1. Mn6Fe4CoGe (Amm2, #38): PET-OMat-S (machine-learned potential) bulk modulus 166 GPa